| formula | space group | case | functional | remark | result |
|---|---|---|---|---|---|
| HoPS | Pnma, No. 62 | at T = 300 K | DFT-r2SCAN | - | ω at 50% κ_ph accumulation 70 1/cm; ω at 90% κ_ph accumulation 152 1/cm |
| laurionite-type PbOHI | - | n-type conduction | r²SCAN with spin–orbit coupling | - | maximum S²σ/τ at 300 K 16 ×10¹⁰ W/(m K² s); maximum S²σ/τ at 600 K 30 ×10¹⁰ W/(m K² s); maximum S²σ/τ at 900 K 36 ×10¹⁰ W/(m K² s) |
| Al6Fe5Mn | Cmmm, No. 65 | - | DFT-PBEsol | - | ω_p for majority-spin electrons 2.4 eV; Fermi-level DOS of majority-spin electrons 0.25 per eV per atom; electron-phonon coupling strength in the majority-spin channel 0.39; λ_tr (majority spin) 0.40; Drude plasma energy ħω_p in the minority-spin channel 2.0 eV; N(E_F) for minority spin 0.28 per eV per atom |
| cubic CdRbF3 | Pm-3m, No. 221 | n-type conduction | HSE06 with spin–orbit coupling | - | thermopower at 300 K for a doping level of 1e+18 cm⁻³ -390 μV K⁻¹; thermopower at 300 K for a doping level of 1e+19 cm⁻³ -200 μV K⁻¹; thermopower at 300 K for a doping level of 1e+20 cm⁻³ -61 μV K⁻¹ |
| Ca2ZrSi4O12 | P21/m | - | DFT-r2SCAN | - | average on-site harmonic force constant for calcium 105 N/m; average on-site harmonic force constant for zirconium 394 N/m; average on-site harmonic force constant for silicon 766 N/m; average on-site harmonic force constant for oxygen 331 N/m |
| ordered Sc2Se0.5S2.5 | C2/m, No. 12 | n-type conduction | r²SCAN with spin–orbit coupling | The undoped crystal's own electrons and holes change the coefficient by 10 μV/K or more up to 10¹⁹ per cm³ at 600 K and up to 10¹⁹ at 900 K, and the second set's often at heavier doping and lower temperature too. Those values hang on the gap, and on giving electrons and holes the same relaxation time. r2SCAN usually makes a gap too narrow. HSE06 gives these bands a gap of 0.95 eV | thermopower at 900 K for a doping level of 1e+18 cm⁻³ -153 μV K⁻¹; thermopower at 900 K for a doping level of 1e+19 cm⁻³ -207 μV K⁻¹; thermopower at 900 K for a doping level of 1e+20 cm⁻³ -185 μV K⁻¹; thermopower at 900 K for a doping level of 1e+21 cm⁻³ -36 μV K⁻¹ |
| BaScO2F | P4/mmm | - | DFT-r2SCAN | without LO-TO splitting | ω_max(Γ) 500 1/cm |
| Au2PdF6 | P-1, No. 2 | - | r²SCAN with spin–orbit coupling | The undoped crystal's own electrons and holes change the coefficient by 10 μV/K or more up to 10²⁰ per cm³ at 600 K and up to 10²¹ at 900 K, and the second set's often at heavier doping and lower temperature too. Those values, of which some even have their sign reversed, hang on the gap, and on giving electrons and holes the same relaxation time. r2SCAN usually makes a gap too narrow. HSE06 gives these bands a gap of 1.90 eV; The holes are so heavy that they may hop rather than move in bands, which the calculation assumes | intrinsic carrier concentration at 300 K 1.6e+16 per cm³; intrinsic carrier concentration at 600 K 7.3e+18 per cm³; intrinsic carrier concentration at 900 K 6.8e+19 per cm³ |